Calculated properties

Task: estimate the r²SCAN result for intergranular diffusion of C along the Σ5 (310)[001] symmetrical tilt boundary in fcc Cu (remark: this method missed its lab check).
Answer: energy of the substitutional C above the most stable state of C there 0.88 eV and energy of the interstitial C above the most stable state of C there 0.00 eV